DFT results

When N on O's site next to Ti on Hf's site in monoclinic HfO2 (P21/c) (charge 0, spin 1/2, on the O site with 3 Hf at a mean 2.08 Å, about C1 symmetry) is calculated with DD-PBE0 on HSE06 geometries (remark: this charge is never the stable one), the net spin magnetization summed over all Hf sites is 0.00 electrons, the net spin magnetization summed over all N sites is 0.84 electrons, the net spin magnetization summed over all O sites is 0.18 electrons and the net spin magnetization summed over all Ti sites is -0.03 electrons.